At the r2SCAN and r2SCAN+rVV10 level, ThSe2 (Pnma) shows an ε_∞ of 9.88, an ionic part of the relative permittivity of 16.8, a refr. index of 3.14, an optical birefringence of 0.023, a sub-bandgap reflectance of 0.268 and an α_el of 13.6 Å³ per formula unit.

According to DFT-HSE06, tetragonal Be2GeSiN4 (I-4, #82) has an ε_∞ of 4.51, a refr. index of 2.12, an optical birefringence of 0.015, a sub-bandgap reflectance of 0.130 and an α_el of 9.01 Å³ per formula unit.